compound & case & theory & remark & result \\
\hline
dissociation of adsorbed CH₄ into adsorbed CH₃ and H on Ru(101̄1) & - & harmonic transition-state theory on RPBE//rev-vdW-DF2 & - & log₁₀(k_−1/s⁻¹), reverse step, per site with θ = 1 for each reacting adsorbate, T = 300 °C 5.0; log10 of the reaction probability per gas-surface collision at 300 °C -8.5 \\
the reaction SiCl4* → SiCl3* + Cl* on Si-terminated tetragonal MoSi2(112) precovered with 3.2 CH per nm² & 1.24 nm² cell & harmonic transition-state theory on RPBE//rev-vdW-DF2 & the saddle is mainly another motion than the bond's breaking & log₁₀(k_−1/s⁻¹), reverse step, per site with θ = 1 for each reacting adsorbate, T = 300 °C -7.5; log10 of the reactive sticking probability at 300 °C, assuming no blocking by the layer -11.0 \\
MoF₆_ads + BH₂_ads → MoF₅_ads + BH₂F_ads over Mo(110) & - & harmonic transition-state theory on RPBE//rev-vdW-DF2 & the path may rise further; only an estimate, as no saddle converged; further bonds break past the saddle & log₁₀(k_−1/s⁻¹), reverse step, per site with θ = 1 for each reacting adsorbate, T = 300 °C 2.2 \\
reaction Co(acac)3* → Co(CH3C(O)CHC(CH2)O)(acac)2* + H* on Al/Co-terminated CoAl(110) & acac: acetylacetonate & harmonic transition-state theory on optB88-vdW//rev-vdW-DF2 & the same calculation in rev-vdW-DF2 missed its lab check on barriers; close to its periodic image, so may depend on the cell's size & log₁₀(k_−1/s⁻¹), reverse step, per site with θ = 1 for each reacting adsorbate, T = 300 °C 1.8 \\
the reaction Al(CH3)2* + CuI* → Al(CH3)2I* + Cu* on Al-terminated θ-CuAl2(001) & - & harmonic transition-state theory on optB88-vdW//rev-vdW-DF2 & the same calculation in rev-vdW-DF2 missed its lab check on barriers; the surface itself rearranges & log₁₀(k_−1/s⁻¹), reverse step, per site with θ = 1 for each reacting adsorbate, T = 300 °C 5.5 \\
dissociation of Mo(NH₃)Cl₅* into MoCl₅* and NH₃* on Mo/N-terminated β-Mo₂N(001) & - & harmonic transition-state theory on optB88-vdW//rev-vdW-DF2 & the same calculation in rev-vdW-DF2 missed its lab check on barriers; the program warned about an electronic state; only an estimate, as no saddle converged & log₁₀(k_−1/s⁻¹), reverse step, per site with θ = 1 for each reacting adsorbate, T = 300 °C -6.7 \\
the reaction SiH2N(CH3)2* → SiHN(CH3)2* + H* on Si-terminated tetragonal WSi2(112) & - & harmonic transition-state theory on optB88-vdW//rev-vdW-DF2 & the same calculation in rev-vdW-DF2 missed its lab check on barriers; the surface itself rearranges & log₁₀(k_−1/s⁻¹), reverse step, per site with θ = 1 for each reacting adsorbate, T = 300 °C 8.3 \\
the reaction HBr* → Br* + H* on Si-terminated C54-TiSi2(111) precovered with 8.8 Br per nm² & 1.36 nm² cell & harmonic transition-state theory on RPBE//rev-vdW-DF2 & the surface itself rearranges; the layer has a lower arrangement that the search missed; the layer rearranges into a higher form than its reference, and a lower one may exist; the search may have missed a lower arrangement of the layer; may include a further rebuilding of the surface; the layer is metastable & log₁₀(k_−1/s⁻¹), reverse step, per site with θ = 1 for each reacting adsorbate, T = 300 °C 1.7 \\
Al(CH₃)₃Cl(a) → Al(CH₃)₃(a) + Cl(a) on the Al-terminated (100) face of RuAl & - & harmonic transition-state theory on rev-vdW-DF2 & this method missed its lab check on barriers & log₁₀(k_−1/s⁻¹), reverse step, per site with θ = 1 for each reacting adsorbate, T = 300 °C 10.9 \\
SiHI(a) → SiH(a) + I(a) on the Si-terminated (101̄2) face of TaSi₂ & - & harmonic transition-state theory on optB88-vdW//rev-vdW-DF2 & the same calculation in rev-vdW-DF2 missed its lab check on barriers; the surface itself rearranges & log₁₀(k_−1/s⁻¹), reverse step, per site with θ = 1 for each reacting adsorbate, T = 300 °C 3.8 \\